Computed values

Formula; Symmetry; System; Method; Remark; Result
ordered Ge0.5Si2.5N4; F-43m; P = 4 GPa; HSE06; -; calculated smallest direct gap 4.970 eV
InAl3SbAs3; Pm; -; r2SCAN; without LO-TO splitting; highest zone-center phonon frequency 354 cm-1
Sr2Ni2Ru2Si3Ge; C2; (001) plane strained biaxially by +1.5%; PET-OMat-S (machine-learned potential); -; lowest optical phonon at the zone centre (negative if imaginary) 100.2 cm⁻¹
manganese copper selenide MnCuSe2; P-4m2; -; HSEsol; -; net magnetic moment 1.00 μB/atom